Relaxed structures from a DFT study of Sc at the coincidence interface of Mo(110) with N-terminated TiN(111)

They can include metastable forms and reference structures, such as a clean host or a free molecule. Learned potentials proposed many of the starting structures, and made any amorphous part.

A periodic cell (Mo82N52ScTi39), relaxed in r2SCAN with the first 40 atoms held:
174
Lattice="7.2762 2.5725 0 -1.819 12.8626 0 -0.2757 -3.5504 21.373" pbc="T T T"
Ti 0.015 -1.74 17.378
Ti 2.944 -1.738 17.407
Ti 1.447 0.794 17.412
Ti 4.363 0.821 17.388
Ti 2.827 3.326 17.446
Ti 5.783 3.336 17.439
Ti 4.052 11.103 17.44
Ti -0.108 3.313 17.484
Ti 4.223 5.902 17.507
Ti -0.28 8.522 17.497
Ti 1.272 5.947 17.57
Ti 2.655 8.497 17.606
Ti 5.615 8.504 17.551
N -0.018 -0.075 18.58
N 2.939 -0.001 18.638
N 1.364 2.379 18.619
N 4.292 2.438 18.578
N 1.493 -2.5 18.743
N 5.896 0.07 18.739
N 2.763 4.922 18.721
N 5.657 4.893 18.734
N -0.099 4.889 18.769
N 4.308 7.502 18.804
N 2.532 10.395 18.79
N 5.403 10.395 18.83
N 1.118 7.726 18.938
Mo 1.327 3.854 20.045
Mo 0.167 -1.526 20.117
Mo 2.932 -1.48 20.129
Mo 4.039 3.883 20.07
Mo 5.771 6.43 20.092
Mo 2.882 6.502 20.074
Mo -0.609 1.146 20.228
Mo 2.06 1.147 20.243
Mo 4.737 1.131 20.185
Mo -0.511 8.806 20.2
Mo 3.935 11.397 20.162
Mo 0.17 6.25 20.304
Mo 4.79 8.903 20.287
Mo 2.164 9.014 20.381
Mo 1.46 3.441 1.003
Mo 4.175 3.447 1.03
Mo 6.896 3.444 1.042
Mo 5.993 6.037 0.964
Mo 0.524 6.062 1.001
Mo 3.245 6.058 0.965
Mo 2.363 8.622 1.016
Mo 5.072 8.641 1.011
Mo 2.335 0.89 1.075
Mo -0.386 8.595 1.099
Mo -1.293 11.189 1.117
Mo 1.44 11.166 1.122
Mo 4.171 11.163 1.108
Mo 3.262 13.773 1.145
Mo -0.381 4.752 3.242
Mo 2.337 4.755 3.243
Mo 0.495 2.181 3.272
Mo 3.217 2.179 3.284
Mo 5.954 2.181 3.295
Mo 5.049 4.754 3.262
Mo 1.456 7.316 3.274
Mo 4.181 7.322 3.251
Mo 0.525 9.88 3.318
Mo 3.262 9.882 3.303
Mo 5.997 9.882 3.291
Mo -0.416 12.457 3.3
Mo 2.324 12.461 3.322
Mo 5.066 12.452 3.331
Mo 2.316 0.886 5.5
Mo 1.404 3.473 5.462
Mo 4.147 3.467 5.47
Mo 6.862 3.458 5.499
Mo 0.518 6.032 5.487
Mo 3.247 6.033 5.492
Mo 5.972 6.038 5.489
Mo -0.395 8.594 5.52
Mo 2.338 8.599 5.502
Mo 5.069 8.6 5.496
Mo -1.329 11.16 5.511
Mo 1.406 11.16 5.512
Mo 4.144 11.163 5.522
Mo 3.231 13.73 5.499
Mo 3.178 2.097 7.614
Mo 1.33 -0.458 7.728
Mo 5.875 2.14 7.722
Mo 0.512 2.176 7.718
Mo -0.338 4.781 7.712
Mo 2.379 4.808 7.672
Mo 5.064 4.769 7.744
Mo 1.476 7.34 7.736
Mo 4.21 7.364 7.715
Mo 2.255 12.408 7.748
Mo -1.264 7.312 7.758
Mo 0.484 9.857 7.767
Mo 3.253 9.869 7.761
Mo 5.002 12.421 7.769
Mo 1.581 0.697 10.046
Mo 4.602 0.756 10.032
Mo 5.575 8.435 10.047
Mo -0.205 8.454 10.044
Mo 4.183 11.026 10.03
Mo -1.573 11.081 10.035
Mo 1.307 11.052 10.017
Mo -0.136 3.307 10.057
Mo 5.915 3.313 10.092
Sc 2.887 3.366 10.055
Mo 1.215 5.921 10.056
Mo 4.239 5.925 10.073
Mo 2.681 8.456 10.051
N 0.091 -0.062 11.326
N 3.062 -0.066 11.286
N 1.402 2.518 11.322
N 4.389 2.523 11.321
N -0.207 5.069 11.345
N 5.709 5.105 11.344
N -0.184 10.189 11.323
N 2.709 10.186 11.335
N 5.611 10.172 11.343
N 4.181 12.77 11.307
N 2.76 5.101 11.357
N 1.242 7.624 11.363
N 4.149 7.643 11.37
Ti 1.539 -0.93 12.536
Ti -0.028 1.684 12.539
Ti 2.922 1.678 12.532
Ti 5.86 1.661 12.501
Ti 2.656 11.919 12.546
Ti 1.344 4.222 12.557
Ti 4.29 4.232 12.577
Ti -0.19 6.77 12.615
Ti 2.737 6.764 12.594
Ti 5.669 6.798 12.618
Ti -1.693 9.34 12.569
Ti 1.239 9.338 12.607
Ti 4.159 9.345 12.617
N 0.085 -1.8 13.745
N 1.468 0.785 13.725
N 4.417 0.783 13.725
N 5.791 3.351 13.742
N -0.105 3.361 13.78
N 2.841 3.361 13.762
N 1.284 5.928 13.809
N 4.22 5.935 13.802
N -0.225 8.483 13.803
N 2.7 8.488 13.821
N 5.629 8.496 13.821
N 1.191 11.062 13.762
N 4.12 11.057 13.783
Ti 0.012 -0.079 14.976
Ti 2.955 -0.083 14.983
Ti 5.888 -0.091 15
Ti 1.39 2.481 14.987
Ti 4.343 2.49 14.991
Ti 2.774 5.053 15.032
Ti 5.717 5.051 15.009
Ti -0.27 10.195 15.034
Ti -0.163 5.05 15.069
Ti 1.247 7.629 15.1
Ti 4.175 7.632 15.094
Ti 2.658 10.201 15.056
Ti 5.596 10.2 15.071
N 1.488 -0.925 16.185
N 4.424 -0.921 16.218
N -0.06 1.632 16.208
N 2.883 1.64 16.184
N 5.827 1.646 16.177
N 4.273 4.203 16.239
N 1.323 4.205 16.282
N -0.205 6.769 16.34
N 2.726 6.771 16.343
N 5.666 6.77 16.307
N 1.212 9.347 16.307
N 4.128 9.343 16.339
N -1.735 9.357 16.252

A periodic cell (Mo82N52ScTi39), relaxed in r2SCAN with the first 40 atoms held:
174
Lattice="7.2762 2.5725 0 -1.819 12.8626 0 -0.2757 -3.5504 21.373" pbc="T T T"
Ti 0.015 -1.74 17.378
Ti 2.944 -1.738 17.407
Ti 1.447 0.794 17.412
Ti 4.363 0.821 17.388
Ti 2.827 3.326 17.446
Ti 5.783 3.336 17.439
Ti 4.052 11.103 17.44
Ti -0.108 3.313 17.484
Ti 4.223 5.902 17.507
Ti -0.28 8.522 17.497
Ti 1.272 5.947 17.57
Ti 2.655 8.497 17.606
Ti 5.615 8.504 17.551
N -0.018 -0.075 18.58
N 2.939 -0.001 18.638
N 1.364 2.379 18.619
N 4.292 2.438 18.578
N 1.493 -2.5 18.743
N 5.896 0.07 18.739
N 2.763 4.922 18.721
N 5.657 4.893 18.734
N -0.099 4.889 18.769
N 4.308 7.502 18.804
N 2.532 10.395 18.79
N 5.403 10.395 18.83
N 1.118 7.726 18.938
Mo 1.327 3.854 20.045
Mo 0.167 -1.526 20.117
Mo 2.932 -1.48 20.129
Mo 4.039 3.883 20.07
Mo 5.771 6.43 20.092
Mo 2.882 6.502 20.074
Mo -0.609 1.146 20.228
Mo 2.06 1.147 20.243
Mo 4.737 1.131 20.185
Mo -0.511 8.806 20.2
Mo 3.935 11.397 20.162
Mo 0.17 6.25 20.304
Mo 4.79 8.903 20.287
Mo 2.164 9.014 20.381
Mo 1.474 3.442 1.005
Mo 4.187 3.444 1.031
Mo 6.911 3.441 1.045
Mo 6.006 6.035 0.964
Mo 0.537 6.059 1.001
Mo 3.26 6.058 0.965
Mo 2.377 8.621 1.016
Mo 5.087 8.64 1.012
Mo 2.346 0.888 1.075
Mo -0.371 8.594 1.099
Mo -1.28 11.186 1.116
Mo 1.455 11.165 1.125
Mo 4.186 11.16 1.105
Mo 3.275 13.77 1.145
Mo -0.35 4.753 3.25
Mo 2.368 4.754 3.243
Mo 0.522 2.183 3.27
Mo 3.244 2.183 3.287
Mo 5.984 2.184 3.295
Mo 5.08 4.753 3.259
Mo 1.485 7.316 3.273
Mo 4.208 7.319 3.25
Mo 0.553 9.88 3.321
Mo 3.289 9.882 3.309
Mo 6.025 9.883 3.292
Mo -0.379 12.461 3.307
Mo 2.352 12.465 3.314
Mo 5.091 12.457 3.331
Mo 2.354 0.884 5.503
Mo 1.462 3.471 5.479
Mo 4.186 3.473 5.472
Mo 6.909 3.464 5.489
Mo 0.574 6.026 5.484
Mo 3.299 6.04 5.488
Mo 6.019 6.039 5.493
Mo -0.358 8.594 5.51
Mo 2.387 8.591 5.501
Mo 5.12 8.61 5.511
Mo -1.293 11.163 5.51
Mo 1.438 11.152 5.532
Mo 4.175 11.17 5.516
Mo 3.256 13.735 5.501
Mo 1.382 -0.432 7.726
Mo 0.579 2.2 7.729
Mo 3.263 2.175 7.698
Mo 5.952 2.152 7.695
Mo -0.278 4.78 7.714
Mo 2.447 4.795 7.707
Mo 5.157 4.784 7.727
Mo -1.233 7.29 7.713
Mo 1.524 7.328 7.721
Mo 4.253 7.338 7.722
Mo 0.544 9.869 7.734
Mo 2.306 12.431 7.739
Mo 3.291 9.862 7.768
Mo 5.047 12.418 7.755
Mo 4.554 0.779 10.035
Mo 5.539 8.404 10.04
Mo 2.7 8.45 10.048
Mo -1.639 11.102 10.037
Mo 1.332 11.105 10.012
Mo 4.127 11.055 10.028
Mo 1.565 0.763 10.07
Mo -0.171 3.308 10.062
Mo 2.812 3.307 10.058
Mo 5.833 3.304 10.062
Mo 1.233 5.831 10.059
Mo 4.169 5.876 10.065
Sc -0.238 8.481 10.078
N 0.053 -0.023 11.304
N 3.03 -0.042 11.299
N 1.351 2.539 11.321
N 4.339 2.542 11.299
N -0.226 5.048 11.344
N 2.733 5.064 11.35
N 5.671 5.087 11.341
N -0.207 10.228 11.335
N 2.684 10.177 11.337
N 4.139 12.792 11.305
N 1.234 7.596 11.368
N 4.14 7.598 11.37
N 5.574 10.168 11.364
Ti 1.509 -0.934 12.503
Ti 2.886 1.68 12.543
Ti 5.84 1.669 12.528
Ti 2.624 11.928 12.543
Ti -0.068 1.686 12.569
Ti 1.306 4.23 12.594
Ti 4.252 4.247 12.58
Ti -0.213 6.781 12.584
Ti 2.696 6.795 12.591
Ti 5.647 6.788 12.618
Ti -1.726 9.345 12.569
Ti 1.201 9.339 12.587
Ti 4.149 9.35 12.59
N 0.06 -1.789 13.734
N 1.449 0.793 13.73
N 4.393 0.786 13.724
N 5.771 3.361 13.741
N -0.127 3.367 13.793
N 2.818 3.365 13.763
N 1.267 5.933 13.811
N 4.206 5.933 13.811
N -0.246 8.482 13.802
N 2.676 8.48 13.816
N 5.606 8.499 13.816
N 1.17 11.068 13.757
N 4.099 11.053 13.778
Ti 0.002 -0.075 14.977
Ti 2.944 -0.083 14.986
Ti 5.874 -0.091 14.999
Ti 1.375 2.491 14.992
Ti 4.329 2.496 14.983
Ti 2.764 5.049 15.035
Ti 5.714 5.047 15.014
Ti -0.286 10.205 15.026
Ti 2.649 10.193 15.049
Ti -0.179 5.051 15.067
Ti 1.232 7.624 15.107
Ti 4.158 7.626 15.096
Ti 5.584 10.2 15.076
N 1.481 -0.923 16.185
N 4.416 -0.925 16.214
N -0.065 1.632 16.214
N 2.878 1.642 16.184
N 5.819 1.646 16.176
N 4.267 4.204 16.242
N -1.743 9.358 16.249
N 1.316 4.211 16.287
N -0.215 6.769 16.342
N 2.718 6.771 16.343
N 5.658 6.77 16.308
N 1.2 9.348 16.301
N 4.121 9.341 16.336

A periodic cell (Mo82N52ScTi39), relaxed in r2SCAN with the first 40 atoms held:
174
Lattice="7.2762 2.5725 0 -1.819 12.8626 0 -0.2757 -3.5504 21.373" pbc="T T T"
Ti 0.015 -1.74 17.378
Ti 2.944 -1.738 17.407
Ti 1.447 0.794 17.412
Ti 4.363 0.821 17.388
Ti 2.827 3.326 17.446
Ti 5.783 3.336 17.439
Ti 4.052 11.103 17.44
Ti -0.108 3.313 17.484
Ti 4.223 5.902 17.507
Ti -0.28 8.522 17.497
Ti 1.272 5.947 17.57
Ti 2.655 8.497 17.606
Ti 5.615 8.504 17.551
N -0.018 -0.075 18.58
N 2.939 -0.001 18.638
N 1.364 2.379 18.619
N 4.292 2.438 18.578
N 1.493 -2.5 18.743
N 5.896 0.07 18.739
N 2.763 4.922 18.721
N 5.657 4.893 18.734
N -0.099 4.889 18.769
N 4.308 7.502 18.804
N 2.532 10.395 18.79
N 5.403 10.395 18.83
N 1.118 7.726 18.938
Mo 1.327 3.854 20.045
Mo 0.167 -1.526 20.117
Mo 2.932 -1.48 20.129
Mo 4.039 3.883 20.07
Mo 5.771 6.43 20.092
Mo 2.882 6.502 20.074
Mo -0.609 1.146 20.228
Mo 2.06 1.147 20.243
Mo 4.737 1.131 20.185
Mo -0.511 8.806 20.2
Mo 3.935 11.397 20.162
Mo 0.17 6.25 20.304
Mo 4.79 8.903 20.287
Mo 2.164 9.014 20.381
Mo 1.464 3.441 1.005
Mo 4.179 3.446 1.041
Mo 6.903 3.444 1.046
Mo 5.996 6.038 0.966
Mo 0.529 6.058 1.006
Mo 3.252 6.061 0.961
Mo 2.368 8.621 1.016
Mo 5.079 8.642 1.007
Mo 2.341 0.888 1.076
Mo -0.378 8.593 1.097
Mo -1.29 11.189 1.119
Mo 1.446 11.164 1.121
Mo 4.176 11.162 1.108
Mo 3.265 13.772 1.14
Mo -0.376 4.753 3.241
Mo 0.503 2.183 3.263
Mo 3.234 2.178 3.284
Mo 5.973 2.186 3.305
Mo 2.34 4.75 3.255
Mo 5.052 4.76 3.256
Mo 1.464 7.314 3.275
Mo 4.186 7.318 3.254
Mo 0.535 9.88 3.316
Mo 3.273 9.881 3.297
Mo 6.004 9.881 3.291
Mo -0.391 12.459 3.298
Mo 2.337 12.464 3.321
Mo 5.076 12.455 3.327
Mo 2.325 0.885 5.513
Mo 6.866 3.446 5.461
Mo 1.449 3.49 5.455
Mo 4.162 3.474 5.472
Mo 0.532 6.037 5.497
Mo 3.261 6.047 5.49
Mo 5.998 6.042 5.495
Mo -0.383 8.592 5.516
Mo 2.349 8.6 5.506
Mo 5.074 8.606 5.489
Mo -1.307 11.155 5.507
Mo 1.432 11.152 5.504
Mo 4.156 11.162 5.519
Mo 3.244 13.722 5.501
Mo 1.401 -0.503 7.712
Mo 5.922 2.137 7.696
Mo 3.319 2.162 7.702
Mo -0.353 4.841 7.722
Mo 2.401 4.792 7.714
Mo 5.019 4.787 7.738
Mo 1.488 7.341 7.745
Mo 4.217 7.358 7.723
Sc 0.548 2.174 7.756
Mo -1.259 7.314 7.755
Mo 0.493 9.858 7.77
Mo 3.26 9.868 7.763
Mo 2.273 12.412 7.753
Mo 5.012 12.413 7.766
Mo 2.681 8.445 10.047
Mo -0.209 8.452 10.047
Mo 1.304 11.045 10.032
Mo 4.185 11.03 10.031
Mo -1.597 11.061 10.02
Mo 1.617 0.761 10.07
Mo 4.564 0.77 10.059
Mo 2.83 3.295 10.057
Mo 5.85 3.292 10.066
Mo -0.149 3.394 10.134
Mo 1.245 5.875 10.074
Mo 4.189 5.879 10.075
Mo 5.567 8.447 10.061
N 3.045 -0.072 11.298
N 0.078 -0.04 11.281
N 1.374 2.531 11.336
N 4.352 2.542 11.302
N 2.743 5.075 11.35
N 5.684 5.081 11.333
N -0.197 10.195 11.315
N 2.71 10.175 11.334
N 5.609 10.176 11.348
N 4.173 12.774 11.3
N -0.209 5.098 11.369
N 1.233 7.607 11.358
N 4.139 7.619 11.361
Ti 1.52 -0.922 12.519
Ti 2.903 1.68 12.536
Ti 5.857 1.653 12.515
Ti 2.646 11.919 12.537
Ti -0.057 1.674 12.55
Ti 1.328 4.233 12.599
Ti 4.265 4.245 12.581
Ti -0.197 6.771 12.632
Ti 2.726 6.785 12.616
Ti 5.659 6.779 12.604
Ti -1.697 9.34 12.57
Ti 1.228 9.341 12.595
Ti 4.154 9.341 12.609
N 0.068 -1.794 13.735
N 1.458 0.784 13.722
N 4.402 0.784 13.72
N 5.784 3.357 13.734
N -0.117 3.362 13.785
N 2.83 3.36 13.763
N 1.277 5.93 13.821
N 4.214 5.936 13.808
N -0.232 8.484 13.801
N 2.692 8.488 13.819
N 5.618 8.492 13.823
N 1.183 11.063 13.754
N 4.114 11.056 13.779
Ti 0.008 -0.079 14.977
Ti 2.952 -0.088 14.985
Ti 5.878 -0.09 14.997
Ti 1.382 2.479 14.987
Ti 4.341 2.494 14.985
Ti 2.768 5.053 15.038
Ti 5.715 5.052 15.009
Ti -0.282 10.199 15.023
Ti -0.171 5.051 15.072
Ti 1.24 7.628 15.102
Ti 4.168 7.632 15.095
Ti 2.656 10.195 15.055
Ti 5.591 10.205 15.078
N 1.485 -0.924 16.186
N 4.421 -0.925 16.215
N -0.064 1.631 16.21
N 2.883 1.639 16.182
N 5.824 1.645 16.176
N 4.27 4.203 16.24
N 1.32 4.205 16.285
N -0.209 6.771 16.342
N 2.723 6.772 16.344
N 5.662 6.77 16.309
N 1.204 9.349 16.303
N 4.125 9.342 16.338
N -1.74 9.359 16.251

A slab (Mo83N52ScTi39), relaxed in r2SCAN with the first 40 atoms held:
175
Lattice="7.2762 2.5725 0 -1.819 12.8626 0 0 0 32.88" pbc="T T F"
Ti 1.447 0.794 12.41
Ti 2.827 3.326 12.444
Ti 5.783 3.336 12.438
Ti 1.125 11.125 12.406
Ti 4.052 11.103 12.439
Ti 2.544 13.684 12.387
Ti 5.472 13.695 12.376
Ti -0.108 3.313 12.483
Ti 4.223 5.902 12.506
Ti -0.28 8.522 12.495
Ti 5.615 8.504 12.55
Ti 1.272 5.947 12.568
Ti 2.655 8.497 12.605
N 1.364 2.379 13.618
N 4.292 2.438 13.577
N 1.12 12.862 13.637
N 5.439 15.36 13.578
N 2.763 4.922 13.72
N 5.657 4.893 13.733
N -0.326 10.363 13.742
N 4.077 12.933 13.737
N -0.099 4.889 13.768
N 4.308 7.502 13.803
N 2.532 10.395 13.789
N 5.403 10.395 13.829
N 1.118 7.726 13.937
Mo 1.327 3.854 15.044
Mo 4.039 3.883 15.068
Mo 5.771 6.43 15.09
Mo 2.882 6.502 15.072
Mo 1.113 11.383 15.127
Mo 5.624 13.909 15.115
Mo 2.06 1.147 15.241
Mo 6.667 3.719 15.226
Mo -0.511 8.806 15.199
Mo 3.935 11.397 15.161
Mo 2.918 13.994 15.183
Mo 0.17 6.25 15.302
Mo 4.79 8.903 15.285
Mo 2.164 9.014 15.379
Sc 5.62 8.503 5.312
N 1.358 2.538 6.507
N 4.308 2.51 6.5
N -0.261 5.139 6.51
N 2.755 5.108 6.537
N 4.255 7.69 6.524
N 5.591 10.092 6.517
N -0.302 10.171 6.519
N 1.096 12.774 6.498
N 4.05 12.753 6.505
N 5.43 15.36 6.494
N 5.7 5.124 6.575
N 1.234 7.615 6.618
N 2.672 10.172 6.591
Ti -0.093 1.613 7.316
Ti 2.836 1.622 7.29
Ti 1.308 4.205 7.328
Ti 4.233 4.186 7.333
Ti -0.385 11.909 7.297
Ti 2.554 11.928 7.328
Ti 5.5 11.917 7.326
Ti 3.957 14.481 7.293
Ti 2.725 6.778 7.391
Ti 1.16 9.361 7.389
Ti 5.658 6.7 7.565
Ti -0.151 6.817 7.609
Ti 4.047 9.39 7.578
N 1.424 0.797 8.776
N -0.115 3.389 8.843
N 2.812 3.387 8.805
N 5.762 3.368 8.798
N 1.157 11.05 8.825
N 4.109 11.048 8.848
N 2.552 13.638 8.776
N 5.496 13.619 8.784
N 1.291 5.937 8.87
N 4.212 5.952 8.871
N -0.245 8.485 8.867
N 2.709 8.487 8.9
N 5.635 8.5 8.955
Ti 1.363 2.478 9.961
Ti 4.315 2.481 9.959
Ti 5.708 5.031 10.025
Ti 2.767 5.071 10.024
Ti -0.307 10.198 9.999
Ti 1.1 12.775 9.964
Ti 4.03 12.766 9.976
Ti 5.436 15.338 9.955
Ti -0.161 5.076 10.115
Ti 1.273 7.649 10.137
Ti 4.189 7.652 10.14
Ti 2.63 10.21 10.066
Ti 5.596 10.2 10.115
N -0.062 1.626 11.198
N 2.871 1.639 11.169
N 4.267 4.197 11.229
N -0.347 11.934 11.174
N 2.585 11.942 11.211
N 3.989 14.504 11.165
N 1.334 4.2 11.277
N 2.733 6.771 11.349
N 5.676 6.766 11.313
N 1.189 9.365 11.308
N 4.115 9.358 11.348
N 5.526 11.943 11.25
N -0.202 6.785 11.351
Mo 2.982 2.507 17.337
Mo 5.729 2.489 17.34
Mo 0.259 2.512 17.374
Mo 2.1 5.075 17.388
Mo 4.808 5.092 17.384
Mo -0.622 12.756 17.374
Mo 2.095 12.763 17.407
Mo 4.817 12.763 17.417
Mo -0.645 5.049 17.469
Mo 1.177 7.623 17.495
Mo 3.909 7.62 17.484
Mo 0.256 10.208 17.454
Mo 3.002 10.229 17.52
Mo 5.72 10.216 17.493
Mo 2.085 1.209 19.627
Mo 1.203 3.773 19.638
Mo 3.925 3.777 19.626
Mo 6.644 3.779 19.619
Mo 2.979 14.072 19.646
Mo 0.277 6.339 19.682
Mo 3.01 6.342 19.664
Mo 5.742 6.338 19.655
Mo -0.657 8.918 19.678
Mo 2.081 8.922 19.695
Mo 4.819 8.913 19.697
Mo -1.577 11.504 19.652
Mo 1.147 11.501 19.663
Mo 3.884 11.504 19.679
Mo 0.263 2.487 21.862
Mo 2.986 2.491 21.877
Mo 5.712 2.485 21.883
Mo 2.095 5.049 21.887
Mo -0.634 5.058 21.891
Mo 4.816 5.058 21.866
Mo 1.184 7.632 21.895
Mo 3.913 7.631 21.898
Mo 0.27 10.221 21.883
Mo 2.998 10.211 21.888
Mo 5.726 10.219 21.902
Mo -0.65 12.79 21.865
Mo 2.088 12.807 21.882
Mo 4.818 12.794 21.886
Mo 2.108 1.191 24.103
Mo 1.196 3.781 24.111
Mo 3.941 3.766 24.127
Mo 6.644 3.794 24.051
Mo 0.272 6.349 24.139
Mo 3.007 6.35 24.14
Mo 5.748 6.349 24.15
Mo -0.657 8.92 24.116
Mo 4.812 8.919 24.144
Mo -1.574 11.528 24.121
Mo 1.163 11.489 24.062
Mo 3.869 11.515 24.134
Mo 2.996 14.073 24.147
Mo 2.069 8.924 24.155
Mo 0.361 2.438 26.23
Mo 3.071 2.577 26.188
Mo 2.117 5.068 26.235
Mo 4.882 5.056 26.211
Mo 2.934 10.221 26.215
Mo 5.698 10.206 26.236
Mo 0.172 10.258 26.236
Mo 4.746 12.687 26.201
Mo -0.629 5.054 26.26
Mo 1.174 7.647 26.258
Mo 3.913 7.636 26.258
Mo 0.6 12.76 26.401
Mo 5.365 15.382 26.406

A slab (Mo82N52ScTi39), relaxed in r2SCAN with the first 40 atoms held:
174
Lattice="7.2762 2.5725 0 -1.819 12.8626 0 0 0 32.88" pbc="T T F"
Ti 1.447 0.794 12.41
Ti 2.827 3.326 12.444
Ti 5.783 3.336 12.438
Ti 1.125 11.125 12.406
Ti 4.052 11.103 12.439
Ti 2.544 13.684 12.387
Ti 5.472 13.695 12.376
Ti -0.108 3.313 12.483
Ti 4.223 5.902 12.506
Ti -0.28 8.522 12.495
Ti 5.615 8.504 12.55
Ti 1.272 5.947 12.568
Ti 2.655 8.497 12.605
N 1.364 2.379 13.618
N 4.292 2.438 13.577
N 1.12 12.862 13.637
N 5.439 15.36 13.578
N 2.763 4.922 13.72
N 5.657 4.893 13.733
N -0.326 10.363 13.742
N 4.077 12.933 13.737
N -0.099 4.889 13.768
N 4.308 7.502 13.803
N 2.532 10.395 13.789
N 5.403 10.395 13.829
N 1.118 7.726 13.937
Mo 1.327 3.854 15.044
Mo 4.039 3.883 15.068
Mo 5.771 6.43 15.09
Mo 2.882 6.502 15.072
Mo 1.113 11.383 15.127
Mo 5.624 13.909 15.115
Mo 2.06 1.147 15.241
Mo 6.667 3.719 15.226
Mo -0.511 8.806 15.199
Mo 3.935 11.397 15.161
Mo 2.918 13.994 15.183
Mo 0.17 6.25 15.302
Mo 4.79 8.903 15.285
Mo 2.164 9.014 15.379
N 1.363 2.516 6.519
N 4.303 2.508 6.507
N 5.699 5.094 6.538
N -0.302 10.194 6.533
N 1.09 12.778 6.503
N 4.033 12.771 6.515
N 5.425 15.36 6.5
N -0.176 5.085 6.577
N 2.761 5.092 6.558
N 1.231 7.635 6.587
N 4.165 7.645 6.587
N 2.636 10.193 6.555
N 5.572 10.198 6.574
Ti -0.104 1.63 7.283
Ti 2.834 1.625 7.273
Ti 1.299 4.21 7.33
Ti 4.235 4.208 7.304
Ti -0.384 11.911 7.28
Ti 2.557 11.912 7.297
Ti 5.499 11.915 7.321
Ti 3.953 14.485 7.273
Ti -0.235 6.782 7.384
Ti 2.702 6.784 7.378
Ti 5.639 6.787 7.36
Ti 1.163 9.346 7.35
Ti 4.104 9.349 7.372
N 1.432 0.797 8.807
N 2.82 3.378 8.849
N 5.766 3.375 8.822
N 1.159 11.055 8.845
N 2.554 13.647 8.806
N 5.497 13.635 8.82
N -0.117 3.372 8.877
N 1.287 5.933 8.916
N 4.218 5.938 8.901
N -0.246 8.485 8.898
N 2.691 8.492 8.92
N 5.625 8.498 8.921
N 4.093 11.053 8.873
Ti 1.372 2.463 9.945
Ti 5.439 15.339 9.949
Ti 4.321 2.474 9.951
Ti 5.705 5.049 9.968
Ti 2.761 5.055 10.001
Ti -0.304 10.202 9.984
Ti 2.642 10.196 10.017
Ti 5.59 10.205 10.049
Ti 1.106 12.769 9.954
Ti 4.034 12.773 9.964
Ti -0.167 5.067 10.06
Ti 1.248 7.635 10.094
Ti 4.177 7.643 10.088
N -0.066 1.634 11.196
N 2.874 1.64 11.173
N 4.272 4.204 11.227
N -0.345 11.934 11.176
N 2.589 11.936 11.207
N 5.526 11.935 11.243
N 3.993 14.505 11.169
N 1.329 4.204 11.272
N -0.211 6.778 11.333
N 2.728 6.773 11.337
N 5.67 6.769 11.3
N 1.194 9.359 11.294
N 4.12 9.353 11.329
Mo 2.98 2.504 17.337
Mo 5.728 2.485 17.338
Mo 0.259 2.51 17.372
Mo 2.098 5.072 17.387
Mo 4.806 5.089 17.383
Mo -0.624 12.753 17.376
Mo 2.093 12.759 17.407
Mo 4.813 12.759 17.419
Mo -0.649 5.049 17.47
Mo 1.174 7.624 17.496
Mo 3.908 7.616 17.481
Mo 0.25 10.206 17.45
Mo 2.996 10.227 17.52
Mo 5.717 10.214 17.493
Mo 2.081 1.203 19.622
Mo 1.198 3.768 19.635
Mo 3.92 3.77 19.619
Mo 6.639 3.772 19.617
Mo 2.976 14.063 19.645
Mo 0.271 6.334 19.682
Mo 3.004 6.338 19.661
Mo 5.736 6.333 19.653
Mo -0.664 8.915 19.682
Mo 2.07 8.914 19.691
Mo 4.81 8.914 19.702
Mo -1.58 11.494 19.658
Mo 1.146 11.493 19.673
Mo 3.883 11.496 19.685
Mo 0.26 2.479 21.856
Mo 2.98 2.48 21.871
Mo 5.703 2.476 21.871
Mo 2.093 5.042 21.876
Mo -0.638 5.053 21.884
Mo 4.808 5.054 21.855
Mo 1.174 7.634 21.902
Mo 3.908 7.627 21.895
Mo 0.262 10.207 21.898
Mo 2.998 10.212 21.902
Mo 5.725 10.212 21.907
Mo -0.661 12.776 21.868
Mo 2.07 12.797 21.877
Mo 4.811 12.786 21.893
Mo 6.632 3.799 24.02
Mo 2.102 1.18 24.099
Mo 1.2 3.776 24.107
Mo 3.938 3.761 24.113
Mo 0.272 6.34 24.13
Mo 3.003 6.337 24.127
Mo 5.749 6.342 24.14
Mo 2.064 8.898 24.149
Mo 4.813 8.902 24.139
Mo -1.6 11.517 24.136
Mo 1.15 11.492 24.076
Mo 3.847 11.483 24.116
Mo -0.7 8.935 24.172
Mo 3.009 14.055 24.155
Mo 0.389 2.466 26.225
Mo 3.141 2.52 26.171
Mo 2.109 5.066 26.231
Mo 4.87 5.056 26.207
Mo 5.723 10.118 26.239
Mo 2.925 10.158 26.189
Mo 0.224 10.275 26.216
Mo 7.116 2.637 26.338
Mo -0.634 5.059 26.269
Mo 1.181 7.609 26.256
Mo 3.905 7.587 26.257
Mo 0.606 12.788 26.403
Sc 4.452 12.769 26.597
